First-principles data

Compound, Symmetry, System, Theory, Remark, A_iso(¹⁸¹Ta) [MHz]
silicon, -, "Ta interstitial (Ta(i)), charge 0, spin 1/2, about C3v symmetry, nucleus: Ta with 10 Si at 2.45 to 2.81 Å, part of the defect and with the most spin", PBEsol on HSE06 geometries, "transition-metal guests' couplings missed their lab check; sensitive to the k-mesh; much of the isotropic part may be the PAW potential's error; the PAW potential made test molecules' isotropic parts too large; rough, as it's sensitive to the k-mesh; the orbital term is left out, and may be large; the isotropic part lacks core polarization", -20.3
β-Si3N4, P63/m, "interstitial Ta, charge -2, spin 1/2, about C1 symmetry, nucleus: Ta with 5 N at 2.39 to 2.69 Å and 3 Si at 2.46 to 2.70 Å, part of the defect and with the most spin", HSE, "transition-metal guests' couplings missed their lab check; a lower, rearranged state exists; much of the isotropic part may be the PAW potential's error; the PAW potential made test molecules' isotropic parts too large; the orbital term is left out, and may be large; the isotropic part lacks core polarization; in a test radical the isotropic part was over 25% off the all-electron value", 723
4H-silicon carbide, -, "Ta interstitial (Ta(i)), 4H polytype, charge 0, spin 1/2, about C3v symmetry, nucleus: Ta with 6 C at 2.19 to 2.36 Å and 6 Si at 2.25 to 2.48 Å, part of the defect and with the most spin", HSE, "transition-metal guests' couplings missed their lab check; much of the isotropic part may be the PAW potential's error; the PAW potential made test molecules' isotropic parts too large; the orbital term is left out, and may be large; the isotropic part lacks core polarization; in a test radical the isotropic part was over 25% off the all-electron value", -153